Calculated properties

otherwise clean Si(001)-2×1, with one C atom in the nearest like top site that isn't bonded to the site, reaction GeH3* → GeH2* + H* (decomposition of an adsorbed fragment; the group's H moves to a surface Si atom that is three or more bonds from its site, and its Ge atom bonds to a surface Si atom that is bonded to its site) at the two atoms of one dimer (Si-GeH3 and Si-H), 2.36 nm² cell by rev-vdW-DF2//r2SCAN+rVV10 (remark: not checked against measurements; a bare dimer is flat rather than buckled in some state) => energy of reaction 0.26 eV, reaction energy to the product at the most stable site found -0.88 eV
reaction Ru(Me-amd)2* + H* → Ru(Me-amd)* + HMe-amd* on Ru/Si-terminated CsCl-type RuSi(110), HMe-amd: N,N'-dimethylacetamidine, Me-amd: N,N'-dimethylacetamidinate by r2SCAN+rVV10//rev-vdW-DF2 (remark: this method puts whole depositions too far uphill) => ΔE_rxn (species adsorbed separately) 1.06 eV
electron-impact ion-pair formation from gas-phase ReI5 giving ReI4⁺ and I⁻ by ωB97M-V//ωB97X-D3(BJ) (remark: not checked against measurements) => thermochemical threshold E_th(0 K) 5.91 eV
SiCl2N(CH3)2(ads) → SiClN(CH3)2(ads) + Cl(ads) on CoSi(100) with mixed Co/Si termination by optB88-vdW//rev-vdW-DF2 (remark: the same calculation in rev-vdW-DF2 missed its lab check) => E_a from the adsorbed reactant 0.71 eV
Al2O3 on SiO2 (both amorphous), Al atom (bonded to 1 H at 1.66 Å and 5 O at 1.84 to 2.23 Å; bonded to the added H; 2.0 Å into the amorphous Al2O3 from the interface) at interstitial H (charge -1; 1.5 Å into the amorphous Al2O3 from the interface) in a stack by PBEsol ΔSCF on HSE06 geometries (remark: atoms' shifts narrowly missed their lab check; one small model of the interface; the frozen core made Al's shifts 12% off in test molecules) => Al 2p chemical shift from the average binding energy in the bulk-like region of the amorphous Al2O3 in the absence of the defect -0.58 eV, Al 2p core-level shift in the initial-state approximation, relative to the average for atoms inside the amorphous Al2O3 in the absence of the defect -0.42 eV, total minus initial-state Al 2p BE shift, both measured from the mean line inside the amorphous Al2O3 with the defect absent -0.16 eV
one adsorbed Ru atom on an Mo(110) substrate by r2SCAN+rVV10 (remark: this method missed its lab check on metal adatoms) => atomic adsorption energy with respect to the isolated atom (negative means binding) -6.214 eV
Yb-doped wurtzite GaN with Yb on 25% of cation sites, unstressed single-domain crystal, disorder represented by a single Ga36Yb12N48 quasirandom cell by hybrid DFT (HSE06) (remark: not checked against measurements) => piezoelectric coefficient e33 1.55 C m⁻², piezoelectric coefficient e31 -0.56 C m⁻², piezoelectric coefficient e15 -0.29 C m⁻², e31,f piezoelectric coefficient of a substrate-clamped film -1.27 C m⁻²
amorphous 5:1:6 indium-gallium-zinc oxide, Zn atom (bonded to 4 O at 1.93 to 2.02 Å), quenched structure 3, no defects by r2SCAN with semicore states (remark: such values missed their lab check; a learned potential made the glass) => ⁶⁷Zn NMR quadrupolar coupling parameter C_Q 15.5 MHz
Ni + Ag system (two neutral atoms in free space), lowest-energy electronic solution found, classical scattering integral over the repulsive part of the pair potential, Ag impact on Ni at rest, energy as E_lab by scalar-relativistic r2SCAN (remark: not checked against measurements) => nuclear stopping power per unit atomic number density at 284 eV 536 eV Å², nuclear stopping power per unit atomic number density at 851 eV 1010 eV Å², nuclear stopping power per unit atomic number density at 2838 eV 1840 eV Å², nuclear stopping power per unit atomic number density at 8513 eV 3020 eV Å²
AuCu3-type In3Y (space group Pm-3m), Fuchs–Sondheimer p = 0, no grain-boundary scattering, averaged over orientations by RPBE + a Boltzmann size-effect model (remark: not checked against measurements; its bulk resistivity comes from a calculation that missed its lab check) => resistivity of a 5 nm wide square wire at 295 K 38.5 μΩ cm, resistivity of a 10 nm wide square wire at 295 K 26.7 μΩ cm, resistivity of a 20 nm wide square wire at 295 K 20.7 μΩ cm, resistivity of a 50 nm wide square wire at 295 K 17.3 μΩ cm
second transition state in the aqueous cleavage of the Si-O bond of Si((CH2)3NH2)(OH)2-OSiH3 (a cluster model of a low-k film or a silane's monolayer) by HF2⁻, 3 further explicit waters, etchant at 1 mol/L, associative path; at this point: Si-O breaks by B3LYP-D4/C-PCM => internuclear distance of the scissile Si–O bond to the leaving group 2.314 angstrom, magnitude of the imaginary wavenumber 168 cm-1
RhCl(CO)2···CH3CH2I precursor complex on the gas-phase oxidative-addition pathway to Rh(C2H5)ClI(CO)2, 2S+1 = 1 by ωB97X-D3(BJ) => length of the C–I bond that is cleaved in the reaction 2.13 angstrom, C-I Mayer bond order (bond broken by the reaction) 1.00, Rh–C distance (bond formed in the reaction) 3.80 angstrom, Rh-C MBO (bond formed on reaction) 0.00, Rh–I distance (bond formed in the reaction) 2.66 angstrom, Rh-I MBO (bond formed on reaction) 0.52
CCCHCO/Ru(10-11) by optB88-vdW//rev-vdW-DF2 (remark: the same calculation in rev-vdW-DF2 missed its lab check) => ΔE_f (vs. CH4(g), H2O(g), H2(g)) 4.29 eV
amorphous InGaZnO4 of low density (5.53 g/cm³), Ga atom (bonded to 4 O; 3.71 Å from the defect) at interstitial H (charge +1; as a hydroxyl; nearest metals Zn at 2.3 Å, Zn at 2.4 Å, In at 2.5 Å, Ga at 2.7 Å and Ga at 3.4 Å) by DFT (r2SCAN) (remark: such values missed their lab check; a learned potential made the glass) => C_Q (e²qQ/h) of ⁷¹Ga 12.9 MHz, electric-field-gradient (EFG) asymmetry η 0.71
clean (101)-oriented anatase-type TiO2 surface, surface Ti atom (bonded to 5 O, and to O of the adsorbate; 0.6 Å below the adsorbate-free surface's top heavy atom) beside intact adsorbed MoO2Cl2, adsorbed at a surface density of 0.86 × 10¹⁴ per cm² by r2SCAN on r2SCAN+rVV10 geometries (remark: partly dissociated, with a bond stretched by over 18%) => ground-state partial charge on Ti from Bader analysis 2.31 e, atoms-in-molecules (AIM) charge on Ti with the core vacancy present and its charge counted 2.11 e
Si(100)-(2×1), with one H on each dimer atom, then modified (H replaced by Br: 6.8 per nm²), recoil ejection of Br from the surface, kick along the outward normal to the Br atom, which has 1 Br-Si bond to the surface and is outermost, 1.18 nm² cell at 0 K by HSE06 on r2SCAN geometries (remark: the same calculation in r2SCAN missed its lab check on differences between elements' cohesive energies) => unrelaxed binding energy of Br (cost of removal as a neutral atom, all atoms fixed) 3.45 eV